crystal	space group	theory	wavelength (dip in reflectance) [nm]	reflectance (dip in reflectance) [%]
Ni5ZnAl4	P4/mmm	r²SCAN	520	37
D022-ScAl3	I4/mmm	r²SCAN	670	41
Sr2ScAg3Sb4	P-4m2, no. 115	r²SCAN+rVV10	660	34
Zr3NiRhPdAl3	P-6, no. 174	r²SCAN	670	56